Simulation summary

formula & symmetry & functional & G₀W₀ ionisation potential (IP) [eV] & G0W0 electron affinity [eV] \\
\hline
rhombohedral Sc6SeO12(0001) surface & R-3 & G0W0 from r2SCAN, with the vacuum from r2SCAN & 8.34 & 3.29 \\
monoclinic Zn3Al2S6(20-1) surface & C2 & G0W0 from r2SCAN, with the vacuum from r2SCAN & 7.17 & 2.86 \\